{"compound": "NiCl2(10-14) + 1 NiCl2 unit", "system": "added Ni atom (originally bonded to 4 Cl) carrying 1 CH3 (the surface has 1 Cl fewer), simulation cell with a 1.44 nm² cross-section parallel to the surface", "method": "r2SCAN+rVV10", "remark": "another spin state is close in energy", "q_Bader(Ni) [e]": 0.73, "total Bader charge on the ligands [e]": -0.09, "outward displacement Δz of the nickel atom [Å]": 0.06, "shortest bond length between the Ni atom and the surface [Å]": 2.17, "no. of Ni-surface bonds left": 3}